Computed values

At the r2SCAN+U level, NiCs₂O₃ (C2/c) shows a largest atomic magnetic moment of 1.22 μB, a μ_0M_s of 0.00 T and an energy by which FM order is favored over the best competing order of -36 meV per magnetic atom. According to r2SCAN+U, Sn₂MnF₆ (C2/c) has a largest atomic magnetic moment of 4.25 μB, a μ_0M_s of 0.00 T and an energy by which FM order is favored over the best competing order of -1 meV per magnetic atom. At the r2SCAN+U level, Fe₃GeO₆ (P1) shows a largest atomic magnetic moment of 3.90 μB, a μ_0M_s of 0.46 T and an energy by which FM order is favored over the best competing order of -116 meV per magnetic atom. At the r²SCAN level, Cr₄Tl₃F₁₃ (I4/mmm) shows a largest atomic magnetic moment of 3.06 μB, a μ_0M_s of 0.00 T and an energy by which FM order is favored over the best competing order of -17 meV per magnetic atom. According to r2SCAN+rVV10, O3-type TiNaS₂ (remark: the magnetic order is undecided) has a largest atomic magnetic moment of 0.76 μB, a μ_0M_s of 0.00 T, a modulus of the electron spin polarization P(EF) of 0.0 % and an energy by which FM order is favored over the best competing order of -2 meV per magnetic atom. At the r²SCAN level, BeCoSiO4 (I212121) shows a largest atomic magnetic moment of 2.46 μB, a μ_0M_s of 0.00 T and an energy by which FM order is favored over the best competing order of -2 meV per magnetic atom. Measurements on MnTlCl3 (phase not stated) find an ordered moment of 4.7 μB (for Mn, 77 K). According to GGA-PBE, cubic perovskite MnTlCl₃ (Pm3̄m) has a largest atomic magnetic moment of 4.26 μB, a μ_0M_s of 0.00 T and an energy by which FM order is favored over the best competing order of -107 meV per magnetic atom. At the r²SCAN level, RuLi₃O₄ (I4̄3m) shows a largest atomic magnetic moment of 1.42 μB, a μ_0M_s of 0.00 T and an energy by which FM order is favored over the best competing order of -16 meV per magnetic atom. At the r²SCAN level, Li2Ti3Br8 (P3m1) shows a largest atomic magnetic moment of 1.18 μB, a μ_0M_s of 0.00 T and an energy by which FM order is favored over the best competing order of -44 meV per magnetic atom. At the r2SCAN+U level, KMn2O4 (P21/m) shows a largest atomic magnetic moment of 3.31 μB, a μ_0M_s of 0.00 T and an energy by which FM order is favored over the best competing order of -1 meV per magnetic atom. According to r2SCAN+rVV10, YMn₂O₆H (Cm) has a largest atomic magnetic moment of 2.41 μB, a μ_0M_s of 0.00 T and an energy by which FM order is favored over the best competing order of -28 meV per magnetic atom. According to r²SCAN, RuCoMnAs (P4/nmm) has a largest atomic magnetic moment of 3.46 μB, a μ_0M_s of 1.15 T, a modulus of the electron spin polarization P(EF) of 90 % and an energy by which FM order is favored over the best competing order of 60.1 meV per magnetic atom. According to GGA-PBE, Cr2Pt5Al (P4/mmm) has a largest atomic magnetic moment of 3.24 μB, a μ_0M_s of 0.69 T, a modulus of the electron spin polarization P(EF) of 79 % and an energy by which FM order is favored over the best competing order of 35 meV per magnetic atom. At the r²SCAN level, CrKBr₃ (P2₁/c) shows a largest atomic magnetic moment of 3.53 μB, a μ_0M_s of 0.00 T and an energy by which FM order is favored over the best competing order of -4 meV per magnetic atom. At the r2SCAN+U+rVV10 level, MnNbI4 (P2/m) shows a largest atomic magnetic moment of 4.60 μB, a μ_0M_s of 0.00 T and an energy by which FM order is favored over the best competing order of -48 meV per magnetic atom. According to r²SCAN, AlUPa₂ (P4₂/mmc) has a largest atomic magnetic moment of 1.67 μB, a μ_0M_s of 0.00 T, a modulus of the electron spin polarization P(EF) of 0.0 % and an energy by which FM order is favored over the best competing order of -48 meV per magnetic atom. According to r²SCAN, Cr₃KS₅ (P2₁/m) has a largest atomic magnetic moment of 2.75 μB, a μ_0M_s of 0.20 T and an energy by which FM order is favored over the best competing order of -8 meV per magnetic atom. At the r2SCAN+rVV10 level, UO₃H (Pna2₁) shows a largest atomic magnetic moment of 0.89 μB, a μ_0M_s of 0.00 T and an energy by which FM order is favored over the best competing order of -9 meV per magnetic atom. At the r2SCAN+U level, RhFeNaO₄ (Pc) shows a largest atomic magnetic moment of 3.91 μB, a μ_0M_s of 0.00 T and an energy by which FM order is favored over the best competing order of -20.2 meV per magnetic atom. According to r²SCAN, CoMnSmSiC (Cmc2₁) (remark: 4f moments left out) has a largest atomic magnetic moment of 2.35 μB, a μ_0M_s of 0.00 T, a modulus of the electron spin polarization P(EF) of 0.0 % and an energy by which FM order is favored over the best competing order of -23 meV per magnetic atom. At the r²SCAN level, EuNaPO₄ (I4̄) shows a largest atomic magnetic moment of 6.82 μB, a μ_0M_s of 0.85 T and an energy by which FM order is favored over the best competing order of 1 meV per magnetic atom. According to r²SCAN, Cu₂Co₁₅Y₂ (C2) has a largest atomic magnetic moment of 1.94 μB, a μ_0M_s of 1.21 T, a modulus of the electron spin polarization P(EF) of 59 % and an energy by which FM order is favored over the best competing order of 92 meV per magnetic atom. At the r²SCAN level, CuKF₄ (Cmcm) shows a largest atomic magnetic moment of 1.09 μB, a μ_0M_s of 0.00 T and an energy by which FM order is favored over the best competing order of -304 meV per magnetic atom. According to r²SCAN, NiMnLaGe₂ (I4̄m2) has a largest atomic magnetic moment of 3.65 μB, a μ_0M_s of 0.52 T, a modulus of the electron spin polarization P(EF) of 12 % and an energy by which FM order is favored over the best competing order of 67 meV per magnetic atom.